Computed values

At the r2SCAN meta-GGA level, tetragonal La₃Ni₂B₂N₃ (I4/mmm) shows a density of 7.06 g/cc, a decomposition energy (negative if stable) of 14 meV/atom, an E_coh of 5.93 eV per atom and a DOS at EF of 0.35 per eV per atom. Measurements on it find a density of 6.942 g/cm³ (tetragonal, calculated from X-ray cell). According to r2SCAN meta-GGA, Li2PtAl (F-43m) has a density of 7.21 g/cc, a decomposition energy (negative if stable) of -18 meV/atom, an E_coh of 3.83 eV per atom and a DOS at EF of 0.33 per eV per atom. At the r2SCAN meta-GGA level, monoclinic Ti₅Te₈ (C2/m) shows a density of 6.12 g/cc, a decomposition energy (negative if stable) of -9 meV/atom, an E_coh of 4.05 eV per atom and a DOS at EF of 0.36 per eV per atom. At the r2SCAN meta-GGA level, Zr₃AlC₂ MAX phase shows a density of 5.61 g/cc, a decomposition energy (negative if stable) of 18 meV/atom, an E_coh of 6.84 eV per atom and a DOS at EF of 0.26 per eV per atom. Experimentally, it has a density of 5.77 g/cm³ (theoretical density from lattice parameters). According to DFT (PBEsol), Ti6InSb (Pm-3) has a density of 6.30 g/cc, a decomposition energy (negative if stable) of 4 meV/atom and a DOS at EF of 1.60 per eV per atom. At the r2SCAN+rVV10 level, cubic Ta₃In (Pm3̄n) shows a density of 14.83 g/cc, a decomposition energy (negative if stable) of 74 meV/atom, an E_coh of 6.85 eV per atom and a DOS at EF of 1.58 per eV per atom. At the r2SCAN meta-GGA level, tetragonal Co₄Rh₄Si (I4/mmm) shows a density of 10.00 g/cc, a decomposition energy (negative if stable) of 134 meV/atom, an E_coh of 5.14 eV per atom and a DOS at EF of 0.86 per eV per atom. According to r2SCAN+D4, triclinic AsTeSe₂ (P1) has a density of 4.45 g/cc and a decomposition energy (negative if stable) of 58 meV/atom. According to r2SCAN meta-GGA, hexagonal SrMgAg₂ (P6₃/mmc) has a density of 5.21 g/cc, a decomposition energy (negative if stable) of 17 meV/atom, an E_coh of 2.54 eV per atom and a DOS at EF of 0.45 per eV per atom. At the r2SCAN meta-GGA level, orthorhombic TiTaSi (Fmmm) shows a density of 9.04 g/cc, a decomposition energy (negative if stable) of -11 meV/atom, an E_coh of 6.46 eV per atom and a DOS at EF of 0.59 per eV per atom. At the r2SCAN+rVV10 level, 1T-NbTe₂ shows a density of 7.09 g/cc, a decomposition energy (negative if stable) of 33 meV/atom, an E_coh of 4.44 eV per atom and a DOS at EF of 0.57 per eV per atom. When NbTe2 (C2/m) is measured, the density is 7.6 g/cm³. According to r2SCAN meta-GGA, Ti2CuGa (P4/mmm) has a density of 6.37 g/cc, a decomposition energy (negative if stable) of 28 meV/atom, an E_coh of 4.37 eV per atom and a DOS at EF of 0.51 per eV per atom.